Calculated properties

AgCuAl2 (space group Pmm2) / MACE-MPA-0 (machine-learned potential) (remark: without LO-TO splitting) / top optical phonon 309 cm⁻¹